Calculated properties

[r2SCAN] Y8AuSe4S3 [R-3m]: ΔEf = -1.98 eV per atom
[r2SCAN] Zr2Cr4Si3C3 [C2/c]: largest spin magnetic moment in an atom-centered sphere = 1.23 Bohr magnetons, energy of the most stable non-altermagnetic spin configuration with respect to the most stable altermagnetic one = -44 meV per magnetic atom
[r2SCAN] SrCu5P2 [Immm]: unscreened plasma energy of the conduction electrons = 4.56 eV, smallest principal Drude plasma energy ħω_p = 4.31 eV, lowest plasmon excitation energy = 15.45 eV, solar absorptance of an opaque sample = 51 %, T_vis of a 10 nm film = 48 %, width of the energy range where the principal components of Re ε differ in sign = 0.00 eV
[r2SCAN] ZrCu7Al5 [Imm2]: ΔEf = -0.33 eV per atom
[r²SCAN+rVV10 shifted to the HSE06 gap] RaTe2 [I4/mcm]: calculated absorption onset energy minus bandgap = 0.74 eV, direct-transition absorption onset at α = 10 × 10⁴ cm⁻¹ = 2.37 eV, direct optical absorption coefficient α at λ = 589 nm = 1.6 per μm, theoretical maximum power conversion efficiency of a 0.5 μm thick solar cell from direct absorption = 12.5 %
[r²SCAN+U] Cr4O(PO4)2 [P21/c]: magnetic moment per atom = 0.00 Bohr magnetons per atom
[r2SCAN] beta-HfMo2O8: calculated volume deformation potential of the minimum direct band gap = -1.26 eV, bulk modulus = 98.3 GPa
[r2SCAN] Au6ZnGe [I4/mmm]: σ_abs/V for a small spherical nanoparticle in water at λ = 400–700 nm = 17 μm²/μm³, σ_abs/V for a small spherical nanoparticle in water at λ = 700–1350 nm = 2.7 μm²/μm³
[r2SCAN] LaRu3Si7 [R-3c]: Im ε_inter at ħω = 0.5 eV = 54, Im ε_inter at ħω = 0.75 eV = 34, Im ε_inter at ħω = 1 eV = 24, Im ε_inter at ħω = 1.25 eV = 16, Im ε_inter at ħω = 1.5 eV = 8.4, Im ε_inter at ħω = 2 eV = 15
[HSE06] K2BaP2O7 [R32]: calculated direct band gap = 6.32 eV, calculated band gap with SOC = 6.24 eV
[r²SCAN+U shifted to the HSE06 gap] Co2Ti3Sb(PO4)6 [P1]: refractive index at 589 nm in a direction 55° from the b axis = 1.89, refractive index (589 nm, 45° from c) = 1.90, refractive index at 589 nm in a direction 25° from the a axis = 1.93
[r2SCAN] Zr5Sb3N [P63/mcm]: ⟨ε2^inter⟩ (800–2500 nm) = 35